Calculated properties

Q: What does rVV10 give for C2N2O6Se2 (space group No. 15) (keeping the C2N2O6S2 lattice)?
A: The conduction-band effective mass is 0.77 mₑ.

Task: estimate the HISS result for C14H12F12I2N2 (space group P-1) (remark: doubtful).
Answer: conduction-band effective mass 4.55 mₑ

Task: estimate the TASK result for Pb2Cd6S7Se (space group P3m1).
Answer: conduction-band effective mass 0.37 mₑ

Q: What does EV93 give for GaAlBP3 (space group Imm2) (on the lattice of InAlBP3) (remark: doubtful)?
A: The conduction-band effective mass is 0.35 mₑ.

Task: estimate the HSE06+D3(BJ) result for C11H7N (space group P21) (+2.25% biaxial strain in the (001) plane).
Answer: conduction-band effective mass 3.05 mₑ

Q: What does r²SCAN give for α-O3SiSr (space group No. 15) (biaxial ε_∥ = -0.5%, (010) plane)?
A: The conduction-band effective mass is 0.47 mₑ.

Task: estimate the HSE06 result for As2CsMg3PZn (space group No. 25).
Answer: conduction-band effective mass 0.29 mₑ

Task: estimate the HSE06 result for K4Cu2AsSb (space group Amm2).
Answer: conduction-band effective mass 0.29 mₑ

Q: What does r2SCAN+rVV10+SOC give for CTe14 (space group No. 166)?
A: The conduction-band effective mass is 0.25 mₑ.

Q: What does r2SCAN+D3(BJ) give for Al6SSe3Te2 (space group No. 156) (biaxial ε_∥ = +1%, (0001) plane)?
A: The conduction-band effective mass is 0.43 mₑ.

Q: What does LDA give for Ga2Se3S2 (space group Cm) (remark: doubtful)?
A: The conduction-band effective mass is 0.23 mₑ.

Task: estimate the PBEsol result for corundum-type In2S3 ([11-20], [1-100] shear strain component = +5.4%).
Answer: conduction-band effective mass 0.08 mₑ